Computed values

Compound	Symmetry	Theory	Remark	Result
rhombohedral Cr₃Bi₂	R3̄m	PET-OMat-S (machine-learned potential)	without LO-TO splitting	highest phonon wavenumber at q = 0 (without LO–TO splitting) 286 1/cm
cubic tantalum monocarbide	-	MS-PBEl	-	density of electronic states g(E) within roughly 0.2 eV on either side of the Fermi level 0.302 states/eV per atom; Fermi velocity averaged over the Fermi surface 9.860 10⁵ m/s